DFT results

Ga-Zn-O in the amorphous phase (Ga:Zn at. ratio 5:1), O atom (neighbours Ga at 1.84 Å (which has 4 O), Ga at 1.87 Å (5 O), Ga at 1.96 Å (3 O); 2.93 Å from the defect) at an O vacancy holding one H (charge 0; as H on metal; the missing O was bonded to 3 Ga; nearest metals Ga at 1.8 Å, Ga at 2.0 Å, Ga at 2.1 Å, Ga at 3.2 Å and Ga at 3.4 Å) by r2SCAN meta-GGA (remark: not checked against measurements; a learned potential made the glass; it may ionize in a larger cell; this form is never the stable one in HSE06) -> contact hyperfine parameter for O-17 -131 MHz, smallest-magnitude principal component of the oxygen-17 hyperfine interaction -124 MHz, intermediate-magnitude ¹⁷O A-tensor principal component -125 MHz, oxygen-17 principal hyperfine parameter A of largest magnitude -144 MHz
amorphous In-Ga-Zn-O (In:Ga:Zn = 1:1:2), O atom (neighbours Ga at 1.81 Å (which has 3 O), Zn at 1.99 Å (4 O), In at 2.10 Å (6 O); 2.8 Å from the defect) at an O vacancy (charge +1; the missing O was bonded to 2 Ga and 1 Zn; nearest metals Ga at 1.5 Å, Ga at 1.8 Å, Zn at 2.0 Å, In at 3.2 Å and Zn at 3.2 Å) by LAK on r2SCAN geometries (remark: not checked against measurements; a learned potential made the glass; the structure isn't a minimum in HSE06; this form is never the stable one in HSE06) -> contact hyperfine parameter for O-17 -23.9 MHz, smallest-magnitude principal component of the oxygen-17 hyperfine interaction -12.4 MHz, intermediate-magnitude ¹⁷O A-tensor principal component -13.1 MHz, oxygen-17 principal hyperfine parameter A of largest magnitude -46.2 MHz
amorphous InGaZnO4 of low density (4.75 g/cm³), O atom (neighbours Ga at 1.87 Å (which has 4 O), In at 2.11 Å (4 O), In at 2.13 Å (5 O); 3.18 Å from the defect) at an O vacancy (charge +1; the missing O was bonded to 3 In and 1 Ga; nearest metals In at 2.0 Å, In at 2.3 Å, In at 2.5 Å, Ga at 2.7 Å and Zn at 3.5 Å) by LAK on r2SCAN geometries (remark: not checked against measurements; a learned potential made the glass; this form is never the stable one in HSE06) -> contact hyperfine parameter for O-17 -40.0 MHz, smallest-magnitude principal component of the oxygen-17 hyperfine interaction -28.1 MHz, intermediate-magnitude ¹⁷O A-tensor principal component -28.6 MHz, oxygen-17 principal hyperfine parameter A of largest magnitude -63.3 MHz
amorphous In-Ga-Zn oxide (In:Ga:Zn = 4:2:3), O atom (neighbours Zn at 2.04 Å (which has 4 O), In at 2.17 Å (5 O), In at 2.24 Å (5 O), In at 2.26 Å (5 O); 2.33 Å from the defect) at interstitial H (charge 0; as H on metal; nearest metals In at 2.0 Å, In at 2.2 Å, Ga at 2.3 Å, In at 2.5 Å and In at 3.3 Å) by r2SCAN meta-GGA (remark: a learned potential made the glass; this form is never the stable one in HSE06) -> contact hyperfine parameter for O-17 -30.5 MHz, smallest-magnitude principal component of the oxygen-17 hyperfine interaction -12.8 MHz, intermediate-magnitude ¹⁷O A-tensor principal component -13.1 MHz, oxygen-17 principal hyperfine parameter A of largest magnitude -65.6 MHz
In-Ga-O in the amorphous phase (In:Ga at. ratio 1:2), O atom (neighbours Ga at 1.84 Å (which has 3 O), Ga at 1.88 Å (4 O), Ga at 2.01 Å (5 O); 3.0 Å from the defect) at an O vacancy (charge +1; the missing O was bonded to 3 Ga; nearest metals Ga at 2.0 Å, Ga at 2.1 Å, Ga at 2.4 Å, Ga at 2.8 Å and Ga at 3.3 Å) by LAK on r2SCAN geometries (remark: not checked against measurements; a learned potential made the glass; this form is never the stable one in HSE06) -> contact hyperfine parameter for O-17 -43.4 MHz, smallest-magnitude principal component of the oxygen-17 hyperfine interaction -35.0 MHz, intermediate-magnitude ¹⁷O A-tensor principal component -35.5 MHz, oxygen-17 principal hyperfine parameter A of largest magnitude -59.6 MHz
Ga-Zn-O in the amorphous phase (Ga:Zn at. ratio 1:2), O atom (neighbours Ga at 1.79 Å (which has 3 O), Zn at 1.94 Å (4 O), Zn at 1.97 Å (4 O); 2.81 Å from the defect) at an O vacancy (charge +1; the missing O was bonded to 1 Ga and 3 Zn; nearest metals Ga at 1.6 Å, Zn at 2.0 Å, Zn at 2.2 Å, Zn at 2.3 Å and Zn at 3.2 Å) by HSE06 on r2SCAN geometries (remark: not checked against measurements; a learned potential made the glass; this form is never the stable one in HSE06) -> contact hyperfine parameter for O-17 -33.7 MHz, smallest-magnitude principal component of the oxygen-17 hyperfine interaction -18.2 MHz, intermediate-magnitude ¹⁷O A-tensor principal component -18.9 MHz, oxygen-17 principal hyperfine parameter A of largest magnitude -64.1 MHz
amorphous In-Ga-Zn-O (In:Ga:Zn = 1:3:6), O atom (neighbours Ga at 1.88 Å (which has 4 O), Ga at 1.89 Å (4 O), Ga at 2.30 Å (4 O); 5.26 Å from the defect) at an O vacancy holding one H (charge 0; as H on metal; the missing O was bonded to 1 Ga and 3 Zn; nearest metals Zn at 1.5 Å, Ga at 2.1 Å, Zn at 2.6 Å, Zn at 3.1 Å and Ga at 3.2 Å) by HSE06 on r2SCAN geometries (remark: not checked against measurements; a learned potential made the glass; this form is never the stable one in HSE06) -> contact hyperfine parameter for O-17 -74.0 MHz, smallest-magnitude principal component of the oxygen-17 hyperfine interaction -58.0 MHz, intermediate-magnitude ¹⁷O A-tensor principal component -58.0 MHz, oxygen-17 principal hyperfine parameter A of largest magnitude -107 MHz
amorphous In-Ga-Zn-O (In:Ga:Zn = 3:2:1), O atom (neighbours Zn at 1.98 Å (which has 4 O), In at 2.11 Å (6 O), In at 2.11 Å (6 O), In at 2.54 Å (7 O); 2.55 Å from the defect) at interstitial H (charge 0; as H on metal; nearest metals Zn at 1.7 Å, Zn at 2.3 Å, Ga at 2.9 Å, Ga at 3.2 Å and Ga at 3.3 Å) by HSE06 on r2SCAN geometries (remark: a learned potential made the glass; the structure isn't a minimum in HSE06; this form is never the stable one in HSE06) -> contact hyperfine parameter for O-17 -48.9 MHz, smallest-magnitude principal component of the oxygen-17 hyperfine interaction -31.2 MHz, intermediate-magnitude ¹⁷O A-tensor principal component -31.4 MHz, oxygen-17 principal hyperfine parameter A of largest magnitude -84.3 MHz
In-Ga-O in the amorphous phase (In:Ga at. ratio 3:1), O atom (neighbours In at 2.13 Å (which has 6 O), In at 2.17 Å (5 O), In at 2.19 Å (5 O), In at 2.27 Å (6 O); 3.29 Å from the defect) at an O vacancy holding one H (charge 0; as H on metal; the missing O was bonded to 4 In; nearest metals In at 1.9 Å, In at 2.0 Å, In at 2.4 Å, In at 3.8 Å and In at 3.8 Å) by LAK on r2SCAN geometries (remark: not checked against measurements; a learned potential made the glass; it may ionize in a larger cell; this form is never the stable one in HSE06) -> contact hyperfine parameter for O-17 -50.2 MHz, smallest-magnitude principal component of the oxygen-17 hyperfine interaction -43.2 MHz, intermediate-magnitude ¹⁷O A-tensor principal component -43.4 MHz, oxygen-17 principal hyperfine parameter A of largest magnitude -63.9 MHz
amorphous In-Ga-Zn-O (In:Ga:Zn = 1:4:1), O atom (neighbours Ga at 1.81 Å (which has 3 O), Zn at 2.00 Å (5 O), Ga at 2.06 Å (5 O); 3.2 Å from the defect) at an O vacancy holding one H (charge 0; as H on metal; the missing O was bonded to 3 Ga; nearest metals Ga at 1.8 Å, Ga at 2.0 Å, Ga at 2.3 Å, In at 2.9 Å and Zn at 3.1 Å) by HSE06 on r2SCAN geometries (remark: not checked against measurements; a learned potential made the glass; the structure isn't a minimum in HSE06; this form is never the stable one in HSE06) -> contact hyperfine parameter for O-17 -52.6 MHz, smallest-magnitude principal component of the oxygen-17 hyperfine interaction -34.1 MHz, intermediate-magnitude ¹⁷O A-tensor principal component -34.5 MHz, oxygen-17 principal hyperfine parameter A of largest magnitude -89.1 MHz
Ga₂O₃ in the amorphous state, O atom (neighbours Ga at 1.81 Å (which has 4 O), Ga at 1.96 Å (5 O), Ga at 2.01 Å (4 O); 2.83 Å from the defect) at an O vacancy holding two H (charge +1; as one H on metal and a hydroxyl; the missing O was bonded to 3 Ga; nearest metals Ga at 1.9 Å, Ga at 1.9 Å, Ga at 2.5 Å, Ga at 3.3 Å and Ga at 3.5 Å) by HSE06 on r2SCAN geometries (remark: not checked against measurements; a learned potential made the glass; this form is never the stable one in HSE06) -> contact hyperfine parameter for O-17 -102 MHz, smallest-magnitude principal component of the oxygen-17 hyperfine interaction -88.0 MHz, intermediate-magnitude ¹⁷O A-tensor principal component -88.0 MHz, oxygen-17 principal hyperfine parameter A of largest magnitude -131 MHz
amorphous In-Ga-Zn-O (In:Ga:Zn = 2:1:2), O atom (neighbours Zn at 1.95 Å (which has 4 O), Zn at 2.09 Å (4 O), In at 2.15 Å (5 O), Zn at 2.16 Å (4 O); 2.66 Å from the defect) at interstitial H (charge 0; as H on metal; nearest metals Zn at 1.7 Å, Ga at 3.0 Å, Zn at 3.4 Å, In at 3.4 Å and In at 3.5 Å) by r2SCAN meta-GGA (remark: a learned potential made the glass; the structure isn't a minimum in HSE06; this form is never the stable one in HSE06) -> contact hyperfine parameter for O-17 -44.6 MHz, smallest-magnitude principal component of the oxygen-17 hyperfine interaction -25.7 MHz, intermediate-magnitude ¹⁷O A-tensor principal component -26.2 MHz, oxygen-17 principal hyperfine parameter A of largest magnitude -81.9 MHz
amorphous In-Ga-Zn oxide (In:Ga:Zn = 1:1:4), O atom (neighbours Ga at 1.81 Å (which has 3 O), Zn at 1.99 Å (4 O), In at 2.11 Å (6 O); 2.96 Å from the defect) at an O vacancy (charge +1; the missing O was bonded to 1 Ga and 2 Zn; nearest metals Zn at 1.8 Å, Ga at 1.9 Å, Zn at 2.3 Å, Zn at 3.5 Å and Zn at 3.6 Å) by LAK on r2SCAN geometries (remark: not checked against measurements; a learned potential made the glass; this form is never the stable one in HSE06) -> contact hyperfine parameter for O-17 -58.8 MHz, smallest-magnitude principal component of the oxygen-17 hyperfine interaction -41.6 MHz, intermediate-magnitude ¹⁷O A-tensor principal component -42.5 MHz, oxygen-17 principal hyperfine parameter A of largest magnitude -92.2 MHz
In-Zn-O in the amorphous phase (In:Zn at. ratio 1:5), O atom (neighbours Zn at 1.90 Å (which has 3 O), Zn at 1.94 Å (4 O), Zn at 2.00 Å (4 O), In at 2.26 Å (5 O); 2.7 Å from the defect) at an O vacancy holding two H (charge +1; as two H on metals; the missing O was bonded to 4 Zn; nearest metals Zn at 1.8 Å, Zn at 1.9 Å, Zn at 2.3 Å, Zn at 2.4 Å and Zn at 3.1 Å) by HSE06 on r2SCAN geometries (remark: a learned potential made the glass; the structure isn't a minimum in HSE06; this form is never the stable one in HSE06) -> contact hyperfine parameter for O-17 -8.4 MHz, smallest-magnitude principal component of the oxygen-17 hyperfine interaction 5.3 MHz, intermediate-magnitude ¹⁷O A-tensor principal component 5.4 MHz, oxygen-17 principal hyperfine parameter A of largest magnitude -35.9 MHz
Ga-Zn-O in the amorphous phase (Ga:Zn at. ratio 1:1), O atom (neighbours Ga at 1.84 Å (which has 4 O), Ga at 1.87 Å (3 O), Zn at 2.03 Å (4 O); 3.14 Å from the defect) at an O vacancy holding one H (charge 0; as H on metal; the missing O was bonded to 2 Ga and 1 Zn; nearest metals Ga at 1.9 Å, Ga at 1.9 Å, Zn at 2.0 Å, Ga at 3.6 Å and Ga at 3.6 Å) by r2SCAN meta-GGA (remark: not checked against measurements; a learned potential made the glass; it may ionize in a larger cell; this form is never the stable one in HSE06) -> contact hyperfine parameter for O-17 -99.0 MHz, smallest-magnitude principal component of the oxygen-17 hyperfine interaction -86.0 MHz, intermediate-magnitude ¹⁷O A-tensor principal component -87.0 MHz, oxygen-17 principal hyperfine parameter A of largest magnitude -124 MHz
amorphous In-Ga-Zn oxide (In:Ga:Zn = 4:1:1), O atom (neighbours Zn at 1.94 Å (which has 4 O), Zn at 1.95 Å (4 O), In at 2.10 Å (5 O), In at 2.38 Å (6 O); 2.38 Å from the defect) at interstitial H (charge 0; as H on metal; nearest metals Zn at 2.0 Å, In at 2.2 Å, Zn at 2.6 Å, In at 2.8 Å and In at 3.1 Å) by LAK on r2SCAN geometries (remark: a learned potential made the glass; the structure isn't a minimum in HSE06; this form is never the stable one in HSE06) -> contact hyperfine parameter for O-17 -23.0 MHz, smallest-magnitude principal component of the oxygen-17 hyperfine interaction -3.9 MHz, intermediate-magnitude ¹⁷O A-tensor principal component -4.0 MHz, oxygen-17 principal hyperfine parameter A of largest magnitude -61.2 MHz